First-principles data

1. clean NiO(100) surface, etch step CH2F2(g) → CH2F (on 1 Ni and 1 O) + F (on 1 Ni) (CH2F2 breaking its C-F bond), surface unit cell of 1.38 nm²: r²SCAN+rVV10 (remark: no Hubbard U) F-C distance at the transition state (a bond that the reaction breaks) 2.06 Å, lower bound on the transition state's imaginary frequency 515 cm-1